Simulation summary

Crystal & System & Functional & Remark & Molybdenum 3d5/2 electron binding energy below the Fermi level after calibration against a single experimental peak [eV] & Mo 3d5/2 binding energy shift relative to the substrate peak [eV] \\
\hline
O-covered Mo(110) (0.50 ML, threefold sites, 2×1) & surface Mo atom (bonded to 10 Mo, and to Cl and Ti of the adsorbate; 1.1 Å below the adsorbate-free surface's top heavy atom) beside reacted TiCl4 (split into Cl2Ti (on Mo and O) and 2 × Cl (on Mo)), coverage 0.89 per nm² & PBEsol ΔSCF on r²SCAN+rVV10 geometries & its lab check passed, but had no case like this; other products may be lower & 227.80 & -0.10 \\